Formula  Case  Functional  Remark  Fermi level above the 4H-SiC VBM at which charge states -1 and -2 have equal formation energy [eV]
interstitial C near the interface of SiO2 on the polar faces of 4H-SiC (model 3)  5.0 Å into the amorphous SiO2 from interface 2, the C face, (000-1), of 4H-SiC against SiO2, bonded to 1 O + 1 Si at charge +2, bonded to 1 O + 2 Si at charge -2  TASK  one site in one model; one charge is only metastable; includes a wider rearrangement of the stack; the defect moves or rebonds away from this site; the same calculation in HSE06 missed its lab check  4.43